Computed values

hafnium titanium vanadium sulfide HfTi2VS8 in Pmmm, under biaxial strain of +2% in the (100) plane; DFT-PBE; volume per atom 20.7 Å³/atom
Sc2PCl3 in P4/mmm; DFT-PBEsol; wavenumber of the lowest-lying optical phonon at the Brillouin zone centre (negative if imaginary) 77.65 cm-1
IrAl3 in R-3m, -2.4% uniaxial strain along [1-100], other dimensions held; DFT (r2SCAN) (remark: doubtful); average v_F 6.877 10⁵ m/s
In3Ga3NSb5 in Cm; DFT-PBE; calculated E_g 0.00 eV
ScNiO3 in P4mm, on the lattice of ScFeO3; PBE+U; net magnetic moment μ 0.21 μB/atom
WReS2Se2 in P-6m2, under biaxial strain of +0.75% in the (0001) plane; r2SCAN+D3(BJ); out-of-plane strain normal to (0001) -0.661 %
In3GaTe4, sheet, -3% biaxial strain in its plane; PBE+D3(BJ); calculated E_g 1.37 eV
lanthanum aluminum oxide LaAlO3 in I4/mcm; BLYP (remark: doubtful: it includes the strain energy of another functional's geometry); ΔH_f -3.46 eV/atom [lab value: LaAlO3 (perovskite, R-3c): formation enthalpy -1801.6 kJ/mol (298 K)]
strontium lead chromium oxide SrPb2Cr3O9 in Fmm2; PBE+U; net magnetic moment μ 0.00 μB/atom
Ta3Nb3Sn2 intermetallic in Pmm2; DFT-PBEsol; longest Nb–X distance (X = first-shell neighbor) 3.266 Å
Cu2NiSe3 in P-6m2, at 1.5 GPa; DFT (r2SCAN); D(E) averaged from about 0.4 eV below to about 0.4 eV above E_F 0.571 states/eV per atom; spin polarization ratio near the Fermi energy -38.06 %; highest spin magnetic moment among all atomic sites 0.790 μB
bismuth ruthenium iron oxide Bi2RuFeO6 in R3, under biaxial strain of -2% in the (0001) plane; DFT (r2SCAN) (remark: doubtful: the average over energy may be far from the value at the Fermi level itself, and can even change the other way); D(E) averaged from about 0.2 eV below to about 0.2 eV above E_F 0.623 states/eV per atom